Simulation summary

When a Ga atom (bonded to 4 O; 3.53 Å from the defect) at interstitial H (charge -1; as H on metal; nearest metals Zn at 1.7 Å, Ga at 1.7 Å, Ga at 2.6 Å, Ga at 2.6 Å and Ga at 3.3 Å) in amorphous Ga-Zn oxide (Ga:Zn = 5:1) is calculated with LAK on r2SCAN geometries (remark: such values missed their lab check; a learned potential made the glass; usually not the lowest form at this charge), the quadrupole coupling C_Q of ⁷¹Ga is 15.7 MHz.